According to ωB97M-V//PBE0-D3(BJ), gaseous WCl5(NHMe2) has a ground-state spin multiplicity of 2.

At the CCSD(T)//ωB97X-D3(BJ) level, the gas-phase ion-pair dissociation e⁻ + FeI(CO) → Fe(CO)⁺ + I⁻ + e⁻ (remark: not checked against measurements) shows a thermochemical threshold energy at 0 K of 7.47 eV.

At the transition-state theory on r²SCAN+rVV10 level, HfCl4 adsorbed on a full inhibitor layer of trimethoxy(propyl)silane (bound by Si(nPr)(OMe)3 → SiC5H13O2* + CH3O*; 1.3 per nm²) on clean (001) surface of C54-type TiSi2 (1.57 nm² cell) (remark: not checked against measurements; the slab has a lower form; with estimated vibrations) shows a Arrhenius activation energy of molecular desorption (250 °C) of 1.23 eV, a log10 of the prefactor of molecular desorption in s⁻¹ (250 °C) of 17.6, a log10 of the rate constant of molecular desorption in s⁻¹ (150 °C) of 2.9, a log10 of the rate constant of molecular desorption in s⁻¹ (250 °C) of 5.7 and a log10 of the rate constant of molecular desorption in s⁻¹ (350 °C) of 7.6.

According to r²SCAN+rVV10, La- and Nb-codoped o-HfO2 (Pca2₁), La at 6.25% and Nb at 6.25% of the cation sublattice (stress-free, one quasi-random Hf28La2Nb2O64 cell) has an effective coordination number of La of 6.8, a mean bond length of La of 2.366 Å, an effective coordination number of Hf of 6.7, a mean bond length of Hf of 2.133 Å, an effective coordination number of Nb of 6.4 and a mean bond length of Nb of 2.042 Å.

According to r²SCAN+rVV10, the etch step *Ru + *F → RuF(g) (the Ru is an adatom, and takes F from the terrace) on F-covered Ru(0001) (1.0 F atoms per nm² on the terrace) (1.01 nm² cell) (remark: not checked against measurements; the open-shell product is less sure; the saddle may be that of another motion) has an overall barrier (largest rise from any state to a later one, desorption included) of 5.11 eV.

According to r²SCAN+rVV10, a surface F atom (bonded to 3 Hf; 1.4 Å below the surface's top heavy atom; one of 3 alike) of fluorinated monoclinic HfO2(-111) surface (18.3 F/nm²) (remark: the surface is metastable, as it has a lower form) has a shortest bond length F-Hf of 2.05 Å and a longest bond length F-Hf of 2.42 Å.

According to B2GP-PLYP-D3(BJ)//ωB97X-D3(BJ), gaseous AsMe2(SMe) (name: (methanethiolato)dimethylarsine) (remark: not checked against measurements) has a vertical ionization energy of 8.43 eV and an adiabatic ionization energy of 7.87 eV.

At the optB88-vdW//r²SCAN+rVV10 level, (dimethylamino)trimethylsilane adsorbed on OH-terminated amorphous Al2O3 (7.2 OH nm⁻²) (1.11 nm² cell) (remark: not checked against measurements; one patch of a glass that a learned potential made; the slab has a lower form) shows a molecular adsorption energy (negative if bound) of -1.27 eV.

According to r²SCAN+rVV10, the etch step HF(g) → F (on 1 Pt) + H (on 1 Pt) (HF breaking its H-F bond) on clean Pt(111) surface (1.07 nm² cell) (remark: its electronic state is in doubt) has a F-H distance at the transition state (a bond that the reaction breaks) of 1.44 Å and a lower bound on the transition state's imaginary frequency of 581 cm-1.

According to B2GP-PLYP-D3(BJ)//ωB97X-D3(BJ), GeFBr⁺ formation from gas-phase GeF2Br (e⁻ + GeF2Br → GeFBr⁺ + F + 2e⁻) (remark: not checked against measurements) has a thermochemical threshold energy at 0 K of 13.43 eV.

According to ωB97M-V//ωB97X-D3(BJ), the protonolysis reaction MoBr4(g) + HI(g) → MoBr3I(g) + HBr(g) (remark: this method missed its lab check on transition metals' reaction enthalpies) has a reaction enthalpy at 298 K of 2.1 kJ/mol, a Gibbs energy of reaction at 100 °C and 1 bar of -1.3 kJ/mol, a Gibbs energy of reaction at 200 °C and 1 bar of -2.2 kJ/mol, a Gibbs energy of reaction at 300 °C and 1 bar of -3.0 kJ/mol and a Gibbs energy of reaction at 400 °C and 1 bar of -3.8 kJ/mol.

According to HSE06 on r²SCAN geometries, an In atom (bonded to 6 O; 3.17 Å from the defect) at interstitial H (charge -1; as H on metal; nearest metals Zn at 1.8 Å, In at 1.8 Å, In at 2.6 Å, In at 3.2 Å and Ga at 3.3 Å) in amorphous InGaZnO4 (remark: such values missed their lab check, which had only other elements; a learned potential made the glass; usually not the lowest form at this charge; includes a lasting rearrangement of the glass) has a quadrupole coupling C_Q of ¹¹⁵In of 161 MHz.